Calculated properties

## O vacancy in amorphous Ga–Zn–O with a cation ratio Ga:Zn of 1:1, independent structural model 3 with 162 atoms
HISS results
remark: a learned potential made the glass; not checked against measurements
migration energy for long-range transport measured from the global-minimum site, charge state +2: 1.76 eV

## a shorted capacitor of polar (Pca21) Hf0.5Zr0.5O2 (001) between W(110) electrodes, 8 cation planes thick, ordered alloy, bcc W strained to fit the film, abrupt single-domain model, polarization counted from cubic fluorite, with W in place of all the outermost cations and 1 O added for each outermost cation at its top interface, polarized toward the top interface
TASK on r²SCAN+rVV10 geometries results
remark: not checked against measurements
change in conduction band offset at the top electrode relative to the stoichiometric interface: -0.46 eV

## gas-phase reaction GaBr3(SMe2) → GaBr3 + Me2S
a collision-limit estimate on CCSD(T)//PBE0-D3(BJ) results
remark: not checked against measurements
log10 k∞ (s⁻¹), upper bound, 200 °C: 6.3
log10 k∞ (s⁻¹), upper bound, 300 °C: 8.4
log10 k∞ (s⁻¹), upper bound, 400 °C: 9.9

## cadmium selenide (CdSe) [F4̄3m, No. 216], glide on (111) with slip vector 1/2[11̄0], shuffle-type slip plane
PBEsol on r²SCAN geometries results
remark: not checked against measurements
unstable SFE with out-of-plane relaxation only: 472 mJ/m²

## outward diffusion of H at the Co/Si-terminated CoSi(100) surface, 1.3 H atoms/nm², from its most stable site up to 2.15 Å deep to that on the surface, no tunneling
BEEF-vdW + harmonic transition-state theory on rescaled rev-vdW-DF2 geometries and vibrations results
remark: not checked against measurements
log10 of the rate coefficient in 1/s at 200 °C: 11.7
log10 of the rate coefficient in 1/s at 300 °C: 12.0
log10 of the rate coefficient in 1/s at 400 °C: 12.2

## oxygen vacancy in 3:1:1 amorphous In-Ga-Zn oxide (In:Ga:Zn cation ratio), averaged over sites
r2SCAN results
remark: a learned potential made the glass; probably too shallow; leaves out levels buried in the valence band, so may be too shallow; some of its traps are shallow in r2SCAN, and may ionise in a larger cell
filled Kohn-Sham defect level relative to the conduction band minimum, charge 0: -0.48 eV

## GaAl7N8 [Cm], Si on Al's site, an ordered alloy, on the 4b site with 4 N neighbours at a mean 1.89 Å
HSE06 results
remark: a further charge may be stable; this method missed its lab check
max. stable charge state q: 1 e
minimum stable charge state: 0.00 e

## the reaction chain-C6* → CCCCC* + C* on Al-terminated γ-TiAl(110), chain-C6: a chain of bare carbon atoms
optB88-vdW//rev-vdW-DF2 results
remark: the same calculation in rev-vdW-DF2 missed its lab check; the surface itself rearranges; a much lower path may exist
transition-state energy relative to the adsorbed reactant: 1.41 eV

## product-side complex on the gas-phase ligand-exchange pathway from MoOCl₄ + Al(CH₃)₃ to MoO(CH₃)Cl₃ + Al(CH₃)₂Cl, calculated as a singlet
PW6B95-D3(BJ)//ωB97X-D3(BJ) results
remark: not checked against measurements
ΔH(298 K) relative to separated reactants: -163.9 kJ mol⁻¹

## GaF₃(011̄2) (6-fold coordinated site), reaction GaCl3* → Ga vacancy + GaCl3(g) at a top Ga atom (originally bonded to 6 F), 2.01 nm² slab cell
rev-vdW-DF2//r²SCAN+rVV10 results
remark: not checked against measurements; a state may be metastable
etch product desorption energy: 2.11 eV

## planar-constrained hexagonal h-Al₀.₆₇Sc₀.₃₃N with 2.08% of the cations replaced by Gd, zero pressure, one Al₃₁Sc₁₆GdN₄₈ SQS
LDA results
remark: not checked against measurements
a-axis lattice constant: 3.425 Å
c-axis lattice parameter: 4.246 Å

## Lu-Os compound Lu₃Os [Pnma, No. 62], r2SCAN-relaxed structure, c < a < b
r²SCAN+SOC results
average Fermi velocity: 2.28 ×10⁵ m/s

## RuF₅–purge–SiH₂Cl₂–purge sequence for thermal atomic layer deposition of RuSi on RuSi(110) (CsCl prototype, Ru/Si surface termination), doses: 10 Pa for 2 s then 100 Pa for 10 s, with 5 s purges
a mean-field microkinetic model on optB88-vdW//rev-vdW-DF2 (worse than guessing on published processes) results
remark: this model missed its lab check; some by-products' volatility is assumed; saturation is unsure, as dense layers rebuild the surface; self-limited growth, off the film's composition; the amount may depend on the film's assumed reach
net Ru deposition per ALD cycle at 400 °C: 1.2 atoms/nm²
net Si deposition per ALD cycle at 400 °C: 1.9 atoms/nm²

## Cu(Me-amd) adsorbed on Cu(111), Me-amd: N,N'-dimethylacetamidinate
rev-vdW-DF2 results
remark: this method missed its lab check on binding energies
harmonic free energy of adsorption at 10 Pa and 200 °C: -1.42 eV
harmonic free energy of adsorption at 10 Pa and 300 °C: -1.10 eV
harmonic free energy of adsorption at 10 Pa and 400 °C: -0.79 eV

## wurtzite Al₀.₇₄₁Zn₀.₁₃₀Hf₀.₁₃₀N, 180° domain wall, (101̄0) wall plane, zigzag inversion domain boundary (IDB*), single random configuration of 216 sites
PBEsol on r²SCAN+rVV10 geometries results
remark: not checked against measurements
domain-wall energy: 177 mJ/m²
mean domain-wall motion barrier (rigid planar wall, one step): 331 mJ/m²

## unsupported 12-cation-layer (001) slab cleaved from ferroelectric o-ZrO₂ (Pca21), polar c axis, F⁻ adsorption on the positive face and F-for-O substitution on the negative face, 1 of each per 27 Å² surface cell
one-shot HSE06 on r²SCAN+rVV10 orbitals and geometries results
remark: not checked against measurements; rough, as the bare film leaves this phase
ΔE per added surface charge pair vs. the bare slab (HF consumed, H₂O released, ΔE < 0 is favorable): -1.595 eV

## initially bare NiAl(110), after adsorbing 17.3 O per nm², 0.92 nm² cell
r²SCAN+rVV10 results
remark: a rebuilt layer, which a real surface needn't reach; from a provisional projection; r2SCAN+rVV10's magnetism here may be an artefact
mean ICOHP of the intact Al–Ni back bonds before modification, for surface Al bonded to 3 O of the added atoms: -1.22 eV
post-modification mean ICOHP of surviving back bonds to Ni at surface Al bonded to 3 added O: -1.31 eV

## a Ge dangling bond (backed by two Ge and one O) with added H near the interface of HfO2 on Ge(001), 0.3 Å into the Ge from interface 2, the lower (001) face of Ge against HfO2
r2SCAN results
remark: one site in one model; shallow levels aren't counted; a lower structure may be missing
defect charge stable across the Ge bandgap: 0.00 e

## O vacancy near the amorphous SiO₂/amorphous InGaZnO₄ interface (model 2), a-SiO₂ side of interface 1, d = 5.7 Å
TASK results
remark: one site in one model; the same calculation in HSE06 missed its lab check
(+2/0) charge transition level above the VBM of amorphous InGaZnO₄: 1.14 eV

## pristine amorphous HfO₂ surface, etch step *OH + *OH → *O + H2O(g) (H2O forming from OH and a neighbouring OH; once the site has reacted with 2 HF), 1.19 nm² slab cell
ωB97M-V//r²SCAN+rVV10 results
remark: not checked against measurements; one patch of a glass that a learned potential made; other bonds change too; the initial surface may have a lower form
ΔE of reaction to fully separated products, at the best site located: 1.05 eV

## α-cristobalite SiO₂(101) (4.9 single silanols/nm²), ordered monolayer of the silanetriol C12H28O3Si (O-H* + R-Si(OH)3 → O-Si(OH)2R* + H2O, R = dodecyl), 4.9 molecules/nm², 2 per cell
rev-vdW-DF2 results
remark: the silanes aren't cross-linked
N_gauche in the tails: 0 per cell
average number of molecule–surface bonds: 1 per molecule
bond length ⟨r(Si_mol–O_surf)⟩: 1.67 Å

## third transition state in the aqueous cleavage of the Si-N bond of Si(OH)2F-NHSiH3 (a cluster model of silicon nitride) by acid hydrolysis with H3O⁺, 3 further explicit waters, etchant at 1 mol/L, associative path; at this point: Si-N breaks
B3LYP-D4/C-PCM results
distance between the central Si and the leaving N: 2.683 Å
imaginary frequency (absolute value): 70 cm-1

## amorphous In-Ga oxide (In:Ga = 1:5), O atom (neighbours Ga at 1.81 Å (which has 3 O), In at 2.09 Å (6 O), In at 2.20 Å (6 O); 3.06 Å from the defect) at an O vacancy (charge +1; the missing O was bonded to 1 In and 2 Ga; nearest metals Ga at 1.6 Å, Ga at 1.7 Å, In at 2.6 Å, Ga at 3.3 Å and In at 3.7 Å)
LAK on r²SCAN geometries results
remark: not checked against measurements; a learned potential made the glass; this form is never the stable one in HSE06
oxygen-17 isotropic hyperfine coupling (HFC): -27.1 MHz
¹⁷O hyperfine principal value (smallest in magnitude): -17.8 MHz
principal value of A(¹⁷O) with the second-largest magnitude: -18.5 MHz
¹⁷O hyperfine principal value (largest in magnitude): -45.2 MHz

## TiI₃* → TiI₂* + I* on the Al-terminated Al₃Ti(110) surface
rev-vdW-DF2 results
d(Ti–I) at the transition state for the bond being cleaved: 4.68 Å
magnitude of the TS imaginary frequency with the slab atoms held fixed: 17 cm-1
net QTAIM charge on the adsorbate in the transition state: -0.91 e
ZPE(TS) − ZPE(reactant state): 0.00 eV